Computed values

harmonic transition-state theory on r²SCAN+rVV10//rev-vdW-DF2 run on CH3NCCH2(ads) → CH3N(ads) + CH2C(ads) on mixed-terminated (Al/Sc) Al3Sc(111) (remark: the same calculation in rev-vdW-DF2 missed its lab check on barriers) finished: log₁₀ of the forward rate constant kf (s⁻¹) at 200 °C = 2.7, log₁₀ of the forward rate constant kf (s⁻¹) at 300 °C = 4.6, log₁₀ of the forward rate constant kf (s⁻¹) at 400 °C = 5.9, log₁₀(k_−1/s⁻¹), reverse step, per site with θ = 1 for each reacting adsorbate, T = 300 °C = -1.3, log10 of the reaction probability per gas-surface collision at 300 °C = 0.0
LAK ΔSCF on r²SCAN geometries run on amorphous oxide with a metal composition of In:Ga:Zn = 1:1:2, O atom (of a hydroxyl; neighbours Ga at 1.88 Å (which has 4 O), Zn at 2.04 Å (4 O); H at 0.981 Å; 0.98 Å from the defect) at interstitial H (charge +1; as a hydroxyl; nearest metals Ga at 2.3 Å, Zn at 2.4 Å, Ga at 2.7 Å, Zn at 2.9 Å and Ga at 3.6 Å) (remark: a learned potential made the glass; without the cell's charged background, about 0.2 eV higher per unit of positive charge) finished: O 1s BE shift vs. mean O BE of the defect-free film = 1.56 eV
r2SCAN meta-GGA run on fluorite-type CoSi2, Co antisite on the Si site (remark: not checked against measurements) finished: Ω_rel = 0.3 Å3, total magnetization change on defect formation = 2.5 μ_B, biaxial strain coefficient of the formation energy, (001) plane, tensile strain positive = -3 meV/%, strain derivative of the defect formation energy under uniaxial tension along [100] = -1 meV/%
scalar-relativistic ωB97M-V run on free pair of neutral bromine and cadmium atoms, lowest electronic state found, relative to the separate atoms (remark: not checked against measurements) finished: E_int at R = 1.3 Å = 50.72 eV, E_int at R = 1.4 Å = 33.09 eV, E_int at R = 1.5 Å = 21.36 eV, E_int at R = 1.6 Å = 13.46 eV, E_int at R = 1.8 Å = 4.506 eV, E_int at R = 2 Å = 0.508 eV
optB88-vdW//rev-vdW-DF2 run on CHNH* → CH* + NH* on the Si-terminated C49-TiSi2(021) surface (a < c < b) (remark: not checked against measurements) finished: ΔrE for separately adsorbed species = -1.25 eV
LAK + Landauer transport run on Σ13 (510)[001] symmetric tilt grain boundary in CsCl-type RhAl (remark: the same calculation in r2SCAN missed its lab check on pure metals' clean boundaries) finished: RA product = 3.19 fΩ m², mean electron reflection probability = 58.7 %, ballistic Landauer conductance per unit area = 0.1843 ×10¹⁵ S/m²
RPBE//rev-vdW-DF2 run on reaction Al(N(CH3)2)(acac)* → Al(N(CH3)2)* + acac* on Al-terminated θ-CuAl2(001), acac: acetylacetonate (remark: this method puts whole depositions too far uphill; the surface itself rearranges) finished: ΔrE for separately adsorbed species = 0.40 eV
DD-PBE0 on HSE06 geometries run on B4 ZnO, Zn-site vacancy next to an Al-for-Zn substitution, charge 0, spin 1/2, about C1 symmetry, nucleus: Zn with 4 O at 1.93 to 2.01 Å, 2.01 Å from the atom with the most spin finished: zinc-67 nuclear quadrupole coupling constant (NQCC) = 17.2 MHz, spin-up minus spin-down electron count in the atom's Voronoi cell = 0.008 electrons
PBE0-D3(BJ)/SMD//B3LYP-D4 with 12 explicit outer waters run on reaction [HfF3(OH)(H2O)2] + HF ⇌ [HfF4(H2O)2] + H2O in aqueous solution (remark: not checked against measurements, and ωB97M-V/SMD's mean absolute error on binding constants is 1.8 log units) finished: log K at 25 °C = 4.3
HSE06 on r²SCAN geometries run on amorphous Ga-Zn oxide (Ga:Zn = 1:5), Ga atom (bonded to 4 O at 1.79 to 1.95 Å), defect-free, quenched sample 2 (remark: such values missed their lab check; a learned potential made the glass) finished: nuclear quadrupole coupling constant C_Q of ⁷¹Ga = 30.9 MHz
PBEsol on rescaled r²SCAN geometries run on Mo in Im-3m, free-standing 1.82 nm thick (111) film, 20 atomic layers, 300 K, current along [10-1] (remark: not checked against measurements) finished: ballistic conductance per width G/W at -0.2 eV relative to the Fermi level = 12.3 G₀/nm, ballistic conductance per width G/W at -0.1 eV relative to the Fermi level = 10.3 G₀/nm, ballistic conductance per width G/W at +0.1 eV relative to the Fermi level = 10.1 G₀/nm, ballistic conductance per width G/W at +0.2 eV relative to the Fermi level = 11.8 G₀/nm
PBEsol ΔSCF on r²SCAN+rVV10 geometries run on non-crystalline SiO2 carrying 4.1 Si-CH3 terminations per nm² of surface, surface Si atom (bonded to 3 O, and to O of the adsorbate; 1.1 Å below the adsorbate-free surface's top heavy atom) beside reacted acetylacetone (enol) (turned into C6H11O2 (with CH3 from the slab, on Si)), coverage 0.69 per nm² (remark: its lab check passed, but had no case like this; one small patch, and a learned potential made the glass; other products may be lower) finished: Si 2p3/2 core-level binding energy (CLBE, from the surface's pre-adsorption vacuum level, aligned to one measured peak) = 107.71 eV, Si 2p3/2 binding energy shift relative to the substrate peak = -0.12 eV
r²SCAN+rVV10 run on porous organosilicate glass (SiCOH) with two methyl groups to three Si (modelled as Si27C18O45H54), reaction Si-CH3 + H2O → Si-OH + CH4 of one molecule with one Si-CH3 bond, at one 1.84 Å bond picked as typical, with the attacked Si bonded to 3 O and 1 C, and the leaving C to 3 H and 1 Si at angles of 111°, 111° and 112° to the bond (remark: the glass is a bond-switching model) finished: ΔZPE of the pre-reaction complex (vs. free molecule + bare glass) = 0.10 eV, ΔZPE‡ relative to the separated gas molecule and glass host = -0.02 eV, zero-point contribution to the reaction energy (referenced to the isolated molecule and the empty glass, by-product in the gas phase) = 0.03 eV
optB88-vdW//rev-vdW-DF2 run on SiCl2F2* → SiCl2F* + F* on Ni/Si-terminated NiSi(111) (remark: not checked against measurements) finished: ΔrE for separately adsorbed species = -1.18 eV
PBE0-D3(BJ)/SMD//B3LYP-D4 run on aqueous cleavage of the Si-O bond of Si(CH2SiH3)(OH)2-OSiH3 (a cluster model of a low-k film or a silane's monolayer) by HF, 3 further explicit waters, etchant at 1 mol/L, associative path (remark: this method missed its lab check) finished: Δ‡G at 25 °C (greatest increase from the reactants or any preceding local minimum) = 62.0 kJ mol⁻¹, lg(k/s⁻¹) per bond from Eyring theory at 25 °C and c(etchant) = 1 mol/L = 1.9
HISS run on monoclinic HfO2, Sn-for-Hf substitution, net spin 1 μB at charge +1 and 0 μB at charge 0 (remark: the host also self-traps holes; such barriers missed their lab check, and real ones can be far lower) finished: classical thermal barrier for hole capture from the 1D configuration-coordinate model, starting charge state 0 = 0.09 eV